First-principles data

## parallel bilayer of SnSe2 on GaSe in AbbA AbC stacking, sites lettered from the bottom, anions in capitals, strained to a common lattice
HSE06-D3(BJ) on r2SCAN+rVV10 geometries results
remark: not checked against measurements; sensitive to the layer spacing, which this method didn't relax
energy relative to AbbA BcA stacking: 114.19 meV per unit cell

## a parallel bilayer of HfS2 on GaS with its upper layer shifted 7/12 of the cell's long diagonal from AbbA AbC stacking, sites lettered from the bottom, anions in capitals, strained to a common lattice, AbbA BcA is at 1/3
r2SCAN+rVV10 results
remark: not checked against measurements
energy relative to AbbA BcA stacking: 15.92 meV per unit cell
interlayer spacing between the facing atomic planes: 3.205 Å
electrostatic potential step (vacuum above minus below): 1.5 mV

## a parallel bilayer of CdBr2 on InSe midway between AbbA BcA and AbbA CaB stacking, sites lettered from the bottom, anions in capitals, strained to a common lattice
DFT-LDA results
remark: not checked against measurements
energy relative to AbbA BcA stacking: 15.95 meV per unit cell
interlayer spacing between the facing atomic planes: 3.128 Å
electrostatic potential step (vacuum above minus below): 76.4 mV

## parallel bilayer of CdI2-type PbCl2 on InSe in AbbA CaB stacking, sites lettered from the bottom, anions in capitals, strained to a common lattice
optB86b-vdW results
remark: not checked against measurements; sensitive to the choice of valence shells
energy relative to AbbA BcA stacking: -7.83 meV per unit cell
interlayer spacing between the facing atomic planes: 2.901 Å

## parallel bilayer of ZrS2 on GaSe with its upper layer shifted 5/12 of the cell's long diagonal from AbbA AbC stacking, sites lettered from the bottom, anions in capitals, strained to a common lattice, AbbA BcA is at 1/3
r2SCAN+rVV10 results
remark: not checked against measurements
energy relative to AbbA BcA stacking: 9.16 meV per unit cell
interlayer spacing between the facing atomic planes: 3.212 Å
electrostatic potential step (vacuum above minus below): -62.0 mV

## a parallel bilayer of SnS2 on GaS in AbbA CaB stacking, sites lettered from the bottom, anions in capitals, strained to a common lattice
DFT-LDA results
remark: not checked against measurements
energy relative to AbbA BcA stacking: 5.73 meV per unit cell
interlayer spacing between the facing atomic planes: 2.936 Å
electrostatic potential step (vacuum above minus below): -2.7 mV
interlayer shear mode of rigid layers: 17.7 cm-1
interlayer breathing mode of rigid layers: 30.2 cm-1